First-principles data

1. amorphous phase of InGaZnO4 (3 K/ps quench), O atom (bonded to 1 In, 1 Ga and 1 Zn; 3.00 Å from the defect) at an O vacancy holding one H (charge -1; as H on metal; the missing O was bonded to 2 Ga and 2 Zn; nearest metals Zn at 1.3 Å, Zn at 1.6 Å, Ga at 2.3 Å, In at 2.8 Å and Ga at 3.2 Å): LAK on r2SCAN geometries (remark: such values missed their lab check; a learned potential made the glass; it may ionize in a larger cell; metals trap two of the electrons, and in HSE06 such forms are almost never as stable as charge +1) quadrupole coupling C_Q of ¹⁷O 4.94 MHz